When the conversion of Al(N(CH3)2)2 and RuCl4 into Al(N(CH3)2)2Cl and RuCl3 (all adsorbed) on the aluminum-terminated (100) face of RuAl is calculated with r²SCAN+rVV10//rev-vdW-DF2 (remark: the same calculation in rev-vdW-DF2 missed its lab check; close to its periodic image, so may depend on the cell's size), the activation barrier from the separately adsorbed reactants is 0.14 eV.
When the reaction CH3C(CH)CHC(C)CH2* + O* → CH3C(C)CHC(C)CH2* + OH* on Ru(10-15) is calculated with optB88-vdW//rev-vdW-DF2 (remark: the same calculation in rev-vdW-DF2 missed its lab check; a much lower path may exist), the activation barrier from the separately adsorbed reactants is 1.97 eV.
When hydrogen abstraction from N2H4* by hfac* yielding NH2NH* and Hhfac* on the (111) face of iridium (Hhfac: hexafluoroacetylacetone (enol), hfac: hexafluoroacetylacetonate) is calculated with optB88-vdW//rev-vdW-DF2 (remark: the same calculation in rev-vdW-DF2 missed its lab check; a lower minimum lies just before the saddle; the top lies below the separated reactants or products), the activation barrier from the separately adsorbed reactants is -0.11 eV.
We ran rev-vdW-DF2 on cyclo[C(CHCH2)CHCHCHCHCH]* + O* → cyclo[C(CHCH)CHCHCHCHCH]* + OH* on Mo(110) (remark: this method missed its lab check) and found that its activation barrier from the separately adsorbed reactants is 1.36 eV.
We ran RPBE//rev-vdW-DF2 on the reaction CoCl2* + SiCl3* → CoCl* + SiCl4* on the Si-terminated CoSi2(111) surface (remark: further bonds break past the saddle) and found that its activation barrier from the separately adsorbed reactants is 1.22 eV.
When the reaction Si2H6* + I* → SiH3SiH2* + HI* on Si-terminated tetragonal MoSi2(112) is calculated with RPBE//rev-vdW-DF2, the activation barrier from the separately adsorbed reactants is 1.35 eV.
When cyclo[C(CHC)CCHCHCH]* + O* → cyclo[C(CHC)CCCHCH]* + OH* on Rh(211) is calculated with rev-vdW-DF2 (remark: this method missed its lab check), the activation barrier from the separately adsorbed reactants is 1.52 eV.
When I* + Si2H6* → HI* + SiH3SiH2* on Si-terminated Mo3Si(110) is calculated with RPBE//rev-vdW-DF2 (remark: an adsorbate has partly split), the activation barrier from the separately adsorbed reactants is 1.55 eV.